First-principles data

Crystal & Method & Result \\
\hline
chemisorbed O on 1 ML Rh/Ag(111) & r2SCAN (VASP, free layers: 3, k points: 12, layers: 4) & O adsorption energy at 1/4 ML -3.20 eV \\
O$_2$/Rh(111) (strain ε = -2%, θ$_O$ = 1/4 ML) & r2SCAN (our DFT code) & O2 dissociation barrier 0.00 eV; O2 dissociative adsorption energy -2.61 eV; work function before O2 arrives 5.78 eV \\
Σ = 9 (114) CSL boundary in molybdenum (second configuration) doped interstitially with S at site 3 & LDA (CP2K, on a learned potential's structure, f shell: True, mesh ang: 28, transmission mesh ang: 130) & specific resistance 1.167 fΩ m² \\
Pb migration along Si⁰–Ge–O (Ge replacing Si³⁺) at the Si(001)/SiO$_2$ interface under +2.5% strain (model A, entry 1, Si–Si bond length 2.39 Å, Si–O–Si bond angle 118°) & HSE06 hybrid DFT & formation energy relative to the atom in crystalline Si 2.61 eV; energy change in the hop -0.630 eV \\
Si atom jump along Si(0)–Si(2+)–O (entry 9, d(Si–Si) = 2.36 Å, θ(Si–O–Si) = 138°) in Si(001)/SiO$_2$ interface model A & r2SCAN (CP2K, on a learned potential's structure, mesh: 2) & formation energy relative to the atom in crystalline Si 4.63 eV \\
Ga for Si in plane 2 (site 3, with 4 Si as neighbours) at a contact of amorphous Zr0.50Si0.50 on Si, sample 1 & r2SCAN (our DFT code, on VASP's structure, k points: 4) & segregation energy from the bulk -0.46 eV; shift of the electron barrier 0.254 eV \\
P in a void of the film (site 2, with 3 Ti and 5 Si as neighbours) at a contact of amorphous Ti0.50Si0.50 on Si, sample 23 & HSE06 (VASP, unrelaxed, k points: 4) & segregation energy from the bulk 2.29 eV; shift of the electron barrier 0.013 eV \\
Ru (20$\bar{2}$3) grain boundary with O at interstitial site 1 & r2SCAN meta-GGA & excess volume 0.412 Å; specific resistance 0.741 fΩ m² \\